First-principles data

Within r2SCAN, a substitutional Fe impurity at the Al site (Fe_Al) in Al2BaO4 (No. 182) (25% Fe-doped) is found to have a total magnetic moment per cell of 5 Bohr magnetons and a maximum local spin moment of 3.991 Bohr magnetons. Within r2SCAN, a substitutional Pb impurity at the Ag site (Pb_Ag) (site 2 of 2) in NbAg3Se2Te2 (No. 35) (site fraction 1/12) is found to have a total magnetic moment per cell of 1 Bohr magnetons and a maximum local spin moment of 0.263 Bohr magnetons. Within vdW-DF-C09, a neutral vacant Sc site (Va_Sc) in In2ScN3 (No. 71) (cell size N_atoms = 30) (remark: doubtful) is found to have a total magnetic moment per cell of 0.266 Bohr magnetons and a maximum local spin moment of 0.032 Bohr magnetons. A neutral vacant N site (Va_N) (site 3 of 3) in Ga6N5P (No. 146) (cell size N_atoms = 24) was studied in r2SCAN, where its total magnetic moment per cell equals 1 Bohr magnetons and its maximum local spin moment equals 0.113 Bohr magnetons. A substitutional Co impurity at the B site (Co_B) in c-BN (6.25% Co-doped) was studied in PBEsol, where its total magnetic moment per cell equals 2 Bohr magnetons and its maximum local spin moment equals 1.294 Bohr magnetons. Within PBEsol, a neutral vacant Ge site (Va_Ge) (site 1 of 2) in ZrGe5N8 (No. 82) (cell size N_atoms = 28) is found to have a total magnetic moment per cell of 4 Bohr magnetons and a maximum local spin moment of 0.611 Bohr magnetons. A substitutional Mo impurity at the Mg site (Mo_Mg) in trirutile Ta2MgO6 (site fraction 1/4) was studied in EV93, where its total magnetic moment per cell equals 2.002 Bohr magnetons. Within LDA (VWN), Ag substituting for Sn in 2H-SnS2 (P-3m1) (1 in 9) is found to have a total magnetic moment per cell of 0.902 Bohr magnetons and a maximum local spin moment of 0.160 Bohr magnetons.